Computed values

crystal; space group; theory; average DOS within approximately ±0.2 eV of the Fermi level [states/eV per atom]
InB3N2As2; P3m1; r²SCAN+SOC; 0.056
NbTiGe; Pmmn; DFT-HSE06; 0.444